DFT results

Ba2NiIrO6 [No. 225] was studied in PBE, where its E_form equals -1.61 eV atom⁻¹.